We ran ωB97X-D3(BJ) on gaseous Zr(NHMe)(NMe2)3⁻ (doublet, anion of: tris(dimethylamido)(methylamido)zirconium) (remark: the ion is at best metastable) and found that its lowest integrated Hirshfeld spin density on a dimethylamido (NMe2) ligand is 0.05 and its maximum spin population on an individual dimethylamide ligand from Hirshfeld analysis is 0.10.